Computed values

Task: estimate the HSE result for CaNdAlO4 (I4mm) (remark: 4f levels left out).
Answer: calculated E_gap 4.69 eV

Q: What does r²SCAN give for CaGdSc4O8 (Pmn21)?
A: The calculated E_gap is 0.00 eV.